freestanding (001)-oriented tetragonal HfO₂ (P42/nmc) thin film with a thickness of 5 cation layers, indices based on a 3.6 × 3.6 × 5.2 Å unit cell, bare surfaces / HSE06 on r²SCAN+rVV10 geometries (remark: not checked against measurements; it may have no barrier to the lower form; only metastable; the k-mesh can miss a band edge) / average ionization potential of the two surfaces: 8.41 eV / E_vac − E_CBM averaged over both faces: 3.05 eV / computed bandgap (counting any surface states): 5.36 eV
unsupported 6-cation-layer (010) slab cleaved from ferroelectric o-ZrO₂ (Pca21), polar c axis, coverage of 3 H₂O per 27 Å² on each face / HSE06 on r²SCAN+rVV10 geometries (remark: this method missed its lab check; some molecules are loosely bound and turn easily; sensitive to the arrangement of H; the k-mesh can miss a band edge) / ionisation energy I from bulk E_v (mean of top and bottom faces): 7.17 eV
unsupported 6-cation-layer (100) slab cleaved from ferroelectric o-Hf₀.₅Zr₀.₅O₂ (Pca21), polar c axis, alternating Hf/Zr planes, 1 × (O → 2 F) per 26 Å² surface cell on each side / HSE06 on r²SCAN+rVV10 geometries (remark: not checked against measurements; the k-mesh can miss a band edge) / ionization potential (IP) on the positive-polarization side: 8.89 eV / ionization energy of the negative polar surface: 9.09 eV / electron affinity (EA) on the face with positive polarisation charge: 3.22 eV / electron affinity χ of the negatively poled surface: 3.42 eV / computed bandgap (counting any surface states): 5.67 eV